DFT results

## clean Si(001)-(2×1) with a top layer of Ge, neutral Sn atom on Si's site, 2.36 nm² supercell
rev-vdW-DF2//r²SCAN+rVV10 results
remark: r2SCAN+rVV10 missed its lab check
segregation energy from the ninth atomic layer to the second atomic layer (negative if favourable): -0.44 eV
segregation energy from the ninth atomic layer to the third atomic layer (between the dimer rows) (negative if favourable): -0.26 eV
segregation energy from the ninth atomic layer to the third atomic layer (under a dimer row) (negative if favourable): -0.21 eV
segregation energy from the ninth atomic layer to the fourth atomic layer (between the dimer rows) (negative if favourable): -0.19 eV
segregation energy from the ninth atomic layer to the fourth atomic layer (under a dimer row) (negative if favourable): 0.01 eV
segregation energy from the ninth atomic layer to the sixth atomic layer (negative if favourable): -0.02 eV

## clean Si(001)-(2×1) with a top layer of Ge, neutral In atom on Si's site, 2.36 nm² supercell
r²SCAN+rVV10 results
remark: this method missed its lab check; may include the trapping of the dopant's carrier
segregation energy from the ninth atomic layer to the second atomic layer (negative if favourable): -0.89 eV
segregation energy from the ninth atomic layer to the third atomic layer (between the dimer rows) (negative if favourable): -0.47 eV
segregation energy from the ninth atomic layer to the third atomic layer (under a dimer row) (negative if favourable): -0.83 eV
segregation energy from the ninth atomic layer to the fourth atomic layer (between the dimer rows) (negative if favourable): -0.36 eV
segregation energy from the ninth atomic layer to the sixth atomic layer (negative if favourable): -0.08 eV

## Cl-covered Si(001)-2×1, neutral S atom on Si's site, 2.36 nm² cell
rev-vdW-DF2//r²SCAN+rVV10 results
remark: r2SCAN+rVV10 missed its lab check; the dopant has lost some of that site's bonds
segregation energy from the ninth atomic layer to the second atomic layer (negative if favourable): -0.19 eV

## clean Si(001)-(2×1) with a top layer of Sb, neutral Ga atom on Si's site, 2.36 nm² supercell
rev-vdW-DF2//r²SCAN+rVV10 results
remark: r2SCAN+rVV10 missed its lab check
segregation energy from the ninth atomic layer to the second atomic layer (negative if favourable): -0.37 eV
segregation energy from the ninth atomic layer to the third atomic layer (between the dimer rows) (negative if favourable): -0.24 eV
segregation energy from the ninth atomic layer to the fourth atomic layer (between the dimer rows) (negative if favourable): -0.14 eV
segregation energy from the ninth atomic layer to the fourth atomic layer (under a dimer row) (negative if favourable): 0.09 eV
segregation energy from the ninth atomic layer to the sixth atomic layer (negative if favourable): -0.01 eV

## 2×1-reconstructed clean Ge(001), neutral B atom on Ge's site, 1.28 nm² supercell
r²SCAN+rVV10 results
remark: this method missed its lab check; includes a rearrangement of the surface
segregation energy from the ninth atomic layer to the second atomic layer (negative if favourable): 0.00 eV

## clean Si(001)-(2×1) with a top layer of Sb, neutral P atom on Si's site, 2.36 nm² supercell
RPBE//r²SCAN+rVV10 results
remark: r2SCAN+rVV10 missed its lab check
segregation energy from the ninth atomic layer to the second atomic layer (negative if favourable): 0.02 eV
segregation energy from the ninth atomic layer to the third atomic layer (between the dimer rows) (negative if favourable): 0.18 eV
segregation energy from the ninth atomic layer to the fourth atomic layer (between the dimer rows) (negative if favourable): 0.12 eV
segregation energy from the ninth atomic layer to the fourth atomic layer (under a dimer row) (negative if favourable): -0.08 eV
segregation energy from the ninth atomic layer to the sixth atomic layer (negative if favourable): -0.01 eV

## clean Si(001)-(2×1) with a top layer of P, neutral As atom on Si's site, 2.36 nm² supercell
RPBE//r²SCAN+rVV10 results
remark: r2SCAN+rVV10 missed its lab check
segregation energy from the ninth atomic layer to the second atomic layer (negative if favourable): -0.05 eV
segregation energy from the ninth atomic layer to the third atomic layer (between the dimer rows) (negative if favourable): 0.05 eV
segregation energy from the ninth atomic layer to the third atomic layer (under a dimer row) (negative if favourable): -0.07 eV
segregation energy from the ninth atomic layer to the fourth atomic layer (between the dimer rows) (negative if favourable): 0.09 eV
segregation energy from the ninth atomic layer to the fourth atomic layer (under a dimer row) (negative if favourable): 0.03 eV
segregation energy from the ninth atomic layer to the sixth atomic layer (negative if favourable): 0.04 eV

## H-passivated Si(001)-2×1, neutral N atom on Si's site, cell area 2.36 nm²
r²SCAN+rVV10 results
remark: this method missed its lab check; includes a rearrangement of the surface; the dopant has lost some of that site's bonds
segregation energy from the ninth atomic layer to the second atomic layer (negative if favourable): -0.89 eV

## clean Si(001)-2×1, with its top layer of P, neutral P atom on Si's site, 2.36 nm² cell
RPBE//r²SCAN+rVV10 results
remark: r2SCAN+rVV10 missed its lab check
segregation energy from the ninth atomic layer to the second atomic layer (negative if favourable): 0.26 eV
segregation energy from the ninth atomic layer to the third atomic layer (between the dimer rows) (negative if favourable): 0.29 eV
segregation energy from the ninth atomic layer to the third atomic layer (under a dimer row) (negative if favourable): -0.31 eV
segregation energy from the ninth atomic layer to the fourth atomic layer (between the dimer rows) (negative if favourable): 0.25 eV
segregation energy from the ninth atomic layer to the fourth atomic layer (under a dimer row) (negative if favourable): -0.12 eV
segregation energy from the ninth atomic layer to the sixth atomic layer (negative if favourable): 0.08 eV